Calculated properties

extra O atom at an interstitial site near the amorphous Al2O3/amorphous SiO2 interface, a-Al2O3, 3.4 Å from interface 1, bonding 1 O + 1 Si (charge +1) / 2 Si (charge -2) | HISS (remark: one site in one model; the defect moves or rebonds away from this site; its depth differs with its charge; the same calculation in HSE06 missed its lab check) | thermodynamic charge-state transition energy (+1/0) measured from the valence band top of amorphous Al2O3 1.32 eV